Within r2SCAN+U, Br8CeCsSn2 [P-1] is found to have a magnetisation of 0.024 T.

Within r2SCAN meta-GGA, ZrIr2Zn [P4/mmm] is found to have a states at Fermi level with spin-orbit coupling of 0.21 per eV per atom and a cohesive energy with spin-orbit coupling of 5.68 eV/atom.

AsCrO4 [Cmmm] was studied in r2SCAN+U, where its Neel temperature equals 50 K, its mean field temperature equals 165 K, its Curie Weiss temperature equals -194 K, its magnon bandwidth equals 28 meV and its fastest magnon speed equals 12 km/s.

Within r2SCAN+rVV10, Ho3S8Tl3U [R-3m] (remark: 4f levels left out) is found to have an energy above hull of 25 meV/atom, a density of 6.53 g/cm³ and a net moment without 4f moments of 0.00 μB per formula unit.

HfCoNiAl [F-43m] was studied in r2SCAN meta-GGA, where its mean Bader basin volume (Hf) equals 12.9 Å³, its mean Bader basin volume (Co) equals 16.9 Å³, its mean Bader basin volume (Ni) equals 17.1 Å³ and its mean Bader basin volume (Al) equals 8.7 Å³.

Al4Sr3Zn2 [P-6m2] was studied in r2SCAN meta-GGA, where its states at the Fermi level per eV per atom of its element (Sr 4d) equals 0.60, its states at the Fermi level per eV per atom of its element (Zn 3d) equals 0.009 and its states at the Fermi level per eV per atom of its element (Al 3p) equals 0.49.

CaCuPt [Imma] was studied in r2SCAN meta-GGA, where its field gradient Vzz (Ca) equals -0.80 ×10²¹ V/m², its field gradient's asymmetry (Ca) equals 0.67, its quadrupole coupling size (Ca) equals 0.793 MHz, its highest NQR line (Ca) equals 0.162 MHz, its field gradient Vzz (Cu) equals -6.01 ×10²¹ V/m² and its field gradient's asymmetry (Cu) equals 0.79.

Br6PuRb2 [P21/c] was studied in r2SCAN+U, where its mean Bader charge (Rb) equals 0.87 e, its mean Bader charge (Pu) equals 2.09 e and its mean Bader charge (Br) equals -0.64 e.

Y3Ru2Au [P4/mmm] was studied in r2SCAN meta-GGA, where its permittivity at 633 nm (ε1) equals -1.3 and its permittivity at 633 nm (ε2) equals 13.

Within r2SCAN meta-GGA, CdH6Li2Ru [Cm] is found to have a formation energy of -0.27 eV/atom.

Cr3Cu2HfS8 [Pmna] was studied in r2SCAN meta-GGA, where its elastic constant (C44) equals 42.4 GPa, its elastic constant (C55) equals 44.0 GPa and its elastic constant (C66) equals 35.6 GPa.

ordered Mg1.5Zn2.5Ga3 [Pmmn] was studied in r2SCAN meta-GGA, where its electrons per atom (filled shells, Zn 3d) equals 9.9, its band centre from the Fermi level (filled shells, Zn 3d) equals -7.88 eV, its electrons per atom (filled shells, Ga 4s) equals 1.4, its band centre from the Fermi level (filled shells, Ga 4s) equals -6.52 eV, its electrons per atom (filled shells, Ga 4p) equals 3.0 and its band centre from the Fermi level (filled shells, Ga 4p) equals -3.63 eV.

Within r2SCAN meta-GGA, GaLaNiZn2 [Imm2] is found to have a field gradient Vzz (La) of 8.14 ×10²¹ V/m², a field gradient's asymmetry (La) of 0.18, a quadrupole coupling size (La) of 40.6 MHz, a highest NQR line (La) of 8.66 MHz, a field gradient Vzz (Ni) of 0.93 ×10²¹ V/m² and a field gradient's asymmetry (Ni) of 0.97.

Within r2SCAN+rVV10, Br2PPuTb [P3m1] is found to have a mean interband ε2 from 800 to 2500 nm of 9.5.

Within r2SCAN meta-GGA, V5MoFe4 [P4/mmm] is found to have a states at the Fermi level of 0.68 per eV per atom.

MgY4 [I4/mmm] was studied in r2SCAN meta-GGA, where its mean Bader basin volume (Y) equals 29.7 Å³ and its mean Bader basin volume (Mg) equals 32.2 Å³.

Ca2PtP [Amm2] was studied in r2SCAN meta-GGA, where its reflectance (450 nm) equals 35 %, its reflectance (550 nm) equals 37 %, its reflectance (633 nm) equals 38 % and its reflectance (650 nm) equals 37 %.

Ni3IrTe8 [C2/m] was studied in r2SCAN+rVV10, where its bulk modulus equals 53 GPa.

Au2SiTe4 [I-42m] was studied in r2SCAN+rVV10, where its permittivity at 633 nm (ε1) equals 3.3 and its permittivity at 633 nm (ε2) equals 4.8.

C12H17ClN3O6 [Fdd2] was studied in HSE06 hybrid DFT, where its sizes of the largest moments within atomic spheres (O) equals 0.20 μB and its sizes of the largest moments within atomic spheres (N) equals 0.14 μB.

Within r2SCAN+rVV10, SSbY3 [Pnma] is found to have a calculated band gap of 0.00 eV.

VS2Cl2 [C2/m] was studied in r2SCAN+rVV10, where its electron mass within layers equals 4.8 m_e, its electron density of states mass equals 3.9 m_e, its effective density of conduction states at 300 K equals 1.9e+20 per cm³, its distance to the next conduction band of its spin equals 0.04 eV, its hole mass equals 6.5 m_e and its hole mass within layers equals 5.2 m_e.

Within HSE06 hybrid DFT, La4N2S [C2/m] is found to have a calculated band gap of 0.00 eV.

Within r2SCAN+U shifted to the HSE06 gap, RaCo3V2O8(OH)2 [R-3m] is found to have an onset of direct absorption at 1 per μm of 3.92 eV, a calculated onset above band gap of 0.23 eV, an onset of direct absorption at 10 per μm of 4.19 eV, a direct absorption at 589 nm of 0.00 per μm and an efficiency of an ideal solar cell 0.5 μm thick by direct absorption of 0.1 %.

AlNi2Zr5 [I4/mmm] was studied in r2SCAN meta-GGA, where its elastic constant (C11) equals 160 GPa, its elastic constant (C12) equals 81.1 GPa, its elastic constant (C13) equals 91.5 GPa, its elastic constant (C33) equals 166 GPa, its elastic constant (C44) equals 47.7 GPa and its elastic constant (C66) equals 54.8 GPa.

H6LiMn3O24Se8 [R-3] was studied in r2SCAN + SOC, where its magnetic anisotropy constant equals 0.21 MJ/m³, its magnetic anisotropy energy equals 0.24 meV per magnetic atom, its magnetic anisotropy field equals 2.1 T, its magnetic hardness parameter equals 1.98, its bound on the energy product equals 14 kJ/m³ and its spin magnetisation equals 0.26 T.

Within r2SCAN+U+rVV10, Cl6CoCsLa [C2] is found to have a volume of 34.2 Å³/atom.

CuMoO4-III was studied in r2SCAN meta-GGA, where its shear modulus equals 53.3 GPa, its Young's modulus equals 137 GPa, its Poisson ratio equals 0.28, its density equals 5.56 g/cm³, its hydrostatic bulk modulus equals 74.6 GPa and its universal anisotropy index equals 2.7. As measured, it has a bulk modulus of 67 GPa (α, second-order Birch-Murnaghan fit, B' fixed at 4, high-pressure powder XRD).

CeF2I2O6 [Pna21] was studied in r2SCAN meta-GGA, where its energy above hull equals 0.0 meV/atom, its cohesive energy equals 3.89 eV/atom, its density equals 5.24 g/cm³ and its formation energy with spin-orbit coupling equals -1.581 eV/atom.

Within r2SCAN meta-GGA, AgCuF4 [C2/c] is found to have a nearest neighbours (Cu–F) of 1.80 Å and a nearest neighbours (Ag–F) of 2.35 Å.

Within r2SCAN meta-GGA, Ti2TaMo2 [R-3m] is found to have a colour CIELAB (L*) of 78, a colour CIELAB (a*) of 1, a colour CIELAB (b*) of 1 and a colour CIELAB (C*) of 1.

Within r2SCAN meta-GGA, IrNi4Pt4 [I4/mmm] is found to have a reflectance (450 nm) of 67 %, a reflectance (550 nm) of 72 %, a reflectance (633 nm) of 72 % and a reflectance (650 nm) of 72 %.